Within DFT (PBE), titanium orthosilicate (TiSiO4) (P2) is found to have a unit-cell parameter a of 5.926 Å, a b-axis lattice constant of 5.412 Å, a lattice parameter c of 9.387 Å, a density ρ of 2.316 g/cm³, a mean nearest-neighbour distance of 1.683 Å and a β (conventional cell) of 90.17 °.
Within DFT (PBEsol), SnSiO4 (I-4) (+1% biaxial strain in the (110) plane, other dimensions held) (remark: doubtful) is found to have a hole effective mass (harmonic mean over directions) of 4.870 m_0.